First-principles data

SnGe2SiO8 (space group P3, #143), at 15 GPa | GGA-PBE | cell parameter a 4.798 angstrom | cell length c 9.077 angstrom | theoretical density 3.854 g/cm3 | mean distance to the closest neighbouring atom 1.677 angstrom | shortest Si–neighbor distance in the first coordination shell 1.576 angstrom | longest Si–neighbour distance in the first coordination sphere 1.613 angstrom
Al2Cu (space group P-3m1, #164), +1.5% uniaxial strain along [1-100] | GGA-PBEsol | cell parameter a 2.877 angstrom | cell length c 6.144 angstrom | theoretical density 4.472 g/cm3 | mean distance to the closest neighbouring atom 2.545 angstrom | shortest Cu–neighbor distance in the first coordination shell 2.545 angstrom | longest Cu–neighbour distance in the first coordination sphere 2.877 angstrom [experimental value: unstrained Al2Cu (θ, tetragonal, I4/mcm): density = 4.34 g/cm³]